DFT results

When LaLu2AlO6 [R3] is calculated with DFT-PBE, the electron effective mass m* is 0.51 mₑ. When ordered Mg0.5Zn0.5S [P3m1, #156] is calculated with mBJ, the electron effective mass m* is 0.30 mₑ. When SnPtS4 (tin platinum sulfide) [C2/m, #12] is calculated with DFT (LDA), the electron effective mass m* is 0.40 mₑ. We ran BLYP on ordered Cd0.5Mg0.5O [P-4m2, #115] and found that its electron effective mass m* is 0.24 mₑ.